First-principles data

We ran DFT-LDA on a (001) slab of Ta2HfGe2Si4 (~13 Å thick, indexed on the ordered crystal's axes, outermost Si replaced by Ga) and found that its density of states N(E) averaged over approximately EF ± 0.2 eV is 0.448 states/eV per atom.